DFT results

Calculations on CrPd4Pt (space group Pmmm) with r²SCAN yield a DOS at the Fermi level of 1.45 per eV per atom.
Calculations on orthorhombic In4IrY (space group Pmma) with r²SCAN yield a DOS at the Fermi level of 0.31 per eV per atom.